amorphous SiO2 with 4.1 Si-CH3 per nm², recoil ejection of H from the surface, momentum imparted along the outward normal to the topmost atom, H, held to the surface by 1 H-C bond, 1.45 nm² surface cell at 0 K | r2SCAN meta-GGA (remark: a learned potential made the glass) | H–C bond length to the surface before the recoil: 1.09 Å | net atomic charge from Bader analysis of the H atom about to be kicked: 0.05 e | pre-recoil average Bader net charge of the carbon atoms bonded to it: -0.78 e
As-site-doped InAs (F-43m) with 2.8×10²⁰ S atoms per cm³ (1.56% of that sublattice), neutral dopants in a periodic supercell, lattice constants fixed at the undoped r2SCAN+rVV10 values, without SOC | LAK on r²SCAN geometries (remark: not checked against measurements) | doping-induced valence band edge shift (aligned at the host cores): -0.030 eV | fraction of spectral weight preserved at the valence band edge: 98 % | S-projected weight of the valence-band edge: 0.4 % | doping-induced conduction band edge shift (aligned at the host cores): -0.062 eV | fraction of spectral weight preserved at the conduction band edge: 98 % | S contribution to the conduction band minimum: 0.9 %
S-vacancy defect in a free-standing MoS$_2$ monolayer (2H, tensile strain ε$_{xx}$ = ε$_{yy}$ = 4%) | HSE06 hybrid DFT (remark: such values missed their lab check) | trap level E$_t$ − E$_v$ (0/−1): 0.97 eV | trap depth E$_c$ − E$_t$ (0/−1): 0.31 eV | position of the 0/-1 defect transition level relative to E$_{vac}$: -5.18 eV
S–Cr pair (neutral atoms, isolated), energies in the center-of-mass system, classical scattering by the repulsive branch of the lowest state identified | scalar-relativistic ωB97M-V (remark: not checked against measurements) | momentum-transfer cross section at 100 eV: 3.07 Å² | momentum-transfer cross section at 300 eV: 1.84 Å² | momentum-transfer cross section at 1000 eV: 0.895 Å² | momentum-transfer cross section at 3000 eV: 0.405 Å²
polar orthorhombic (Pca21) HfO2, (011) film at 0% biaxial strain, uniform polarization reversal with the polar and spacer layers swapping roles | DFT-LDA (remark: the same calculation in r2SCAN+rVV10 missed its lab check; real films switch at far lower fields) | intrinsic coercive field for forward switching, from the steepest slope of the energy path: 19.0 MV/cm | intrinsic coercive field for backward switching, from the steepest slope of the energy path: 19.0 MV/cm
the reaction SiCl2* → SiCl* + Cl* on Mo(110) | harmonic transition-state theory on RPBE//rev-vdW-DF2 (remark: further bonds break past the saddle) | base-10 logarithm of the forward reaction rate constant in s⁻¹ at 200 °C: 12.3 | base-10 logarithm of the forward reaction rate constant in s⁻¹ at 300 °C: 12.3 | base-10 logarithm of the forward reaction rate constant in s⁻¹ at 400 °C: 12.4 | log10 of the site-normalized backward rate constant in s⁻¹ at unit coverages, 300 °C: -0.2 | log10 of the reaction probability per incident gas molecule at 300 °C: 0.0
pristine Ru(0001), reaction nPrCOOH → C4H7O2* + H* (by C-H scission; nPrCOOH = butanoic acid), 1.01 nm² surface unit cell | r²SCAN+rVV10 | d$_{TS}$(C–H) of the bond cleaved in the reaction: 1.44 Å | minimum possible magnitude of the transition state's imaginary frequency: 782 cm^-1 | zero-point correction to the TS energy referenced to the separated reactants: -0.20 eV
a-GaZnO (Ga:Zn = 2:1), Ga atom (neighbours O at 1.83, 1.84, 1.84 and 1.88 Å; nearest metal Ga at 3.17 Å), pristine structure from quench run 2 | r²SCAN ΔSCF (remark: not checked against measurements; a learned potential made the glass) | Ga 2p core-level binding energy shift relative to the Ga average in the defect-free film: 0.27 eV